Q: What does GGA-PBEsol give for Pb3AsClBr2 [P4/mmm] (remark: doubtful: differences from other cells or methods may come from unequal k-meshes, smearings or other settings)?
A: The modulus of rigidity (Hill average) is 18.95 GPa, the Hill-averaged Young's modulus is 49.04 GPa, the elastic stiffness coefficient c11 is 101.2 GPa, the elastic stiffness coefficient c12 is 10.34 GPa, the elastic stiffness coefficient c13 is 7.62 GPa and the elastic stiffness coefficient c33 is 102.9 GPa.

Q: What does PET-OMat-S (machine-learned potential) give for tetragonal MnFe2Pt2Co5 [P4mm]?
A: The modulus of rigidity (Hill average) is 78.01 GPa, the Hill-averaged Young's modulus is 204.4 GPa, the elastic stiffness coefficient c11 is 250.5 GPa, the elastic stiffness coefficient c12 is 129.7 GPa, the elastic stiffness coefficient c13 is 158.6 GPa and the elastic stiffness coefficient c33 is 218.8 GPa.

Task: estimate the PET-OMat-S (machine-learned potential) result for Ta2RuGe2 [P4/mbm].
Answer: modulus of rigidity (Hill average) 83.97 GPa, Hill-averaged Young's modulus 219.2 GPa, elastic stiffness coefficient c11 316.8 GPa, elastic stiffness coefficient c12 133.1 GPa, elastic stiffness coefficient c13 146.3 GPa and elastic stiffness coefficient c33 225.7 GPa

Task: estimate the BEEF-vdW result for trigonal GeGaBiSe [P3m1].
Answer: modulus of rigidity (Hill average) 12.59 GPa, Hill-averaged Young's modulus 31.64 GPa, elastic stiffness coefficient c11 65.14 GPa, elastic stiffness coefficient c12 17.69 GPa and elastic stiffness coefficient c13 12.76 GPa

Q: What does SevenNet-l3i5 (machine-learned potential) give for Co2Ag3 [R-3m]?
A: The modulus of rigidity (Hill average) is 44.60 GPa, the Hill-averaged Young's modulus is 121.4 GPa, the elastic stiffness coefficient c11 is 235.3 GPa, the elastic stiffness coefficient c12 is 121.3 GPa, the elastic stiffness coefficient c13 is 90.57 GPa and the elastic stiffness coefficient c33 is 233.4 GPa.

Task: estimate the GGA-PBEsol result for tetragonal Au5Cu3 [I4mm] (remark: doubtful).
Answer: modulus of rigidity (Hill average) 30.64 GPa, Hill-averaged Young's modulus 86.75 GPa, ν (Hill average) 0.416, longitudinal wave speed cL in a polycrystal 3.610 km s⁻¹, polycrystalline transverse sound velocity 1.372 km s⁻¹ and θD from elastic constants 187.9 K

Q: What does PET-OMat-S (machine-learned potential) give for Cs2SnClBr5 [I4mm]?
A: The modulus of rigidity (Hill average) is 3.80 GPa, the Hill-averaged Young's modulus is 9.83 GPa, the elastic stiffness coefficient c11 is 13.05 GPa, the elastic stiffness coefficient c12 is 4.33 GPa, the elastic stiffness coefficient c13 is 6.13 GPa and the elastic stiffness coefficient c33 is 11.98 GPa.

Task: estimate the MACE-MPA-0 (machine-learned potential) result for MnNi7 [P-6m2].
Answer: modulus of rigidity (Hill average) 81.34 GPa, Hill-averaged Young's modulus 213.2 GPa, elastic stiffness coefficient c11 314.3 GPa, elastic stiffness coefficient c12 148.3 GPa, elastic stiffness coefficient c13 105.9 GPa and elastic stiffness coefficient c33 340.6 GPa

Q: What does GGA-PBEsol give for monoclinic Sr2ZrSnO6 [C2/m] (lattice parameters set to Sr2ZrTiO6 values)?
A: The modulus of rigidity (Hill average) is 72.71 GPa, the Hill-averaged Young's modulus is 194.7 GPa, the ν (Hill average) is 0.339, the longitudinal wave speed cL in a polycrystal is 6.898 km s⁻¹ and the polycrystalline transverse sound velocity is 3.403 km s⁻¹.

Q: What does SevenNet-l3i5 (machine-learned potential) give for tetragonal Na2TlPO4 [I-42m]?
A: The modulus of rigidity (Hill average) is 16.57 GPa, the Hill-averaged Young's modulus is 44.55 GPa, the elastic stiffness coefficient c11 is 91.66 GPa, the elastic stiffness coefficient c12 is 33.31 GPa, the elastic stiffness coefficient c13 is 39.48 GPa and the elastic stiffness coefficient c33 is 46.45 GPa.

Task: estimate the PET-OMAD-S (machine-learned potential) result for trigonal Ca3Cu2Hg2P4 [P-3m1].
Answer: modulus of rigidity (Hill average) 28.76 GPa, Hill-averaged Young's modulus 75.26 GPa, elastic stiffness coefficient c11 149.3 GPa, elastic stiffness coefficient c12 47.68 GPa, elastic stiffness coefficient c13 34.36 GPa and elastic stiffness coefficient c33 84.19 GPa

Task: estimate the SG4 result for trigonal ordered HgBe2Se1.5Te1.5 [P3m1].
Answer: modulus of rigidity (Hill average) 25.38 GPa, Hill-averaged Young's modulus 66.31 GPa, elastic stiffness coefficient c11 86.72 GPa, elastic stiffness coefficient c12 35.61 GPa, elastic stiffness coefficient c13 37.69 GPa and elastic stiffness coefficient c33 126.8 GPa

Task: estimate the MACE-MPA-0 (machine-learned potential) result for Mn4Ni3Al [Immm] (remark: doubtful: it relaxed to a cell whose proportions differ from the given one's by over 8%).
Answer: modulus of rigidity (Hill average) 62.18 GPa, Hill-averaged Young's modulus 155.1 GPa, ν (Hill average) 0.247, longitudinal wave speed cL in a polycrystal 4.944 km s⁻¹, polycrystalline transverse sound velocity 2.865 km s⁻¹ and θD from elastic constants 418.4 K

Task: estimate the GFN1-xTB (tight binding) result for trigonal ordered Ga0.75Al0.25Sb0.25As0.75 [P3m1].
Answer: modulus of rigidity (Hill average) 25.85 GPa, Hill-averaged Young's modulus 67.47 GPa, elastic stiffness coefficient c11 94.75 GPa, elastic stiffness coefficient c12 43.08 GPa, elastic stiffness coefficient c13 31.16 GPa and elastic stiffness coefficient c33 119.9 GPa

Q: What does MACE-MPA-0 (machine-learned potential) give for cubic UFe4Al [F-43m]?
A: The modulus of rigidity (Hill average) is 20.03 GPa, the Hill-averaged Young's modulus is 57.25 GPa, the elastic stiffness coefficient c11 is 141.2 GPa, the elastic stiffness coefficient c12 is 131.5 GPa, the elastic stiffness coefficient c44 is 46.09 GPa and the ν (Hill average) is 0.429.

Task: estimate the SevenNet-0 (machine-learned potential) result for trigonal RbPtO6I [P-31m].
Answer: modulus of rigidity (Hill average) 13.97 GPa, Hill-averaged Young's modulus 38.15 GPa, highest zone-center phonon frequency of the computed cell 625.9 cm-1, ΔE relative to the P312 configuration 181.4 meV/atom, ν (Hill average) 0.365 and longitudinal wave speed cL in a polycrystal 3.545 km s⁻¹

Task: estimate the HSE06+D3 result for rhombohedral BaIn2O4 [R-3m].
Answer: modulus of rigidity (Hill average) 30.13 GPa, Hill-averaged Young's modulus 82.06 GPa, elastic stiffness coefficient c11 113.3 GPa, elastic stiffness coefficient c12 74.38 GPa, elastic stiffness coefficient c13 87.75 GPa and elastic stiffness coefficient c33 212.2 GPa

Q: What does PET-OMat-S (machine-learned potential) give for tetragonal FeIrPt6 [I4/mmm]?
A: The modulus of rigidity (Hill average) is 81.64 GPa, the Hill-averaged Young's modulus is 211.0 GPa, the elastic stiffness coefficient c11 is 255.4 GPa, the elastic stiffness coefficient c12 is 142.1 GPa, the elastic stiffness coefficient c13 is 120.7 GPa and the elastic stiffness coefficient c33 is 246.5 GPa.

Task: estimate the PET-OMat-S (machine-learned potential) result for orthorhombic MgRuGa [Cmcm].
Answer: modulus of rigidity (Hill average) 50.17 GPa, Hill-averaged Young's modulus 121.1 GPa, ν (Hill average) 0.207, longitudinal wave speed cL in a polycrystal 4.517 km s⁻¹, polycrystalline transverse sound velocity 2.745 km s⁻¹ and θD from elastic constants 356.7 K

Task: estimate the rVV10 result for Zn8Te3Se5 [Cm].
Answer: modulus of rigidity (Hill average) 14.91 GPa, Hill-averaged Young's modulus 37.91 GPa and ν (Hill average) 0.271

Q: What does MACE-MPA-0 (machine-learned potential) give for rhombohedral YIn3Ge4O14 [R-3m]?
A: The modulus of rigidity (Hill average) is 86.39 GPa, the Hill-averaged Young's modulus is 224.8 GPa, the elastic stiffness coefficient c11 is 319.6 GPa, the elastic stiffness coefficient c12 is 127.0 GPa, the elastic stiffness coefficient c13 is 141.3 GPa and the elastic stiffness coefficient c33 is 246.1 GPa.

Task: estimate the MACE-MPA-0 (machine-learned potential) result for tetragonal Ti2Mo2Ru [I4/mmm].
Answer: modulus of rigidity (Hill average) 84.63 GPa, Hill-averaged Young's modulus 225.7 GPa, elastic stiffness coefficient c11 410.5 GPa, elastic stiffness coefficient c12 126.8 GPa, elastic stiffness coefficient c13 131.4 GPa and elastic stiffness coefficient c33 429.4 GPa

Q: What does SevenNet-0 (machine-learned potential) give for triclinic MgSiAsP [P1] (58% unlike-species pairs, P1 ordering)?
A: The modulus of rigidity (Hill average) is 21.95 GPa, the Hill-averaged Young's modulus is 59.17 GPa, the highest zone-center phonon frequency of the computed cell is 428.1 cm-1, the ΔE relative to the I212121 configuration is 1.632 meV/atom, the ν (Hill average) is 0.348 and the longitudinal wave speed cL in a polycrystal is 5.693 km s⁻¹.

Q: What does PET-MAD-S 1.6 (machine-learned potential) give for Y2CS [R-3m]?
A: The modulus of rigidity (Hill average) is 76.77 GPa, the Hill-averaged Young's modulus is 182.9 GPa, the elastic stiffness coefficient c11 is 199.6 GPa, the elastic stiffness coefficient c12 is 40.53 GPa, the elastic stiffness coefficient c13 is 53.51 GPa and the elastic stiffness coefficient c33 is 194.1 GPa.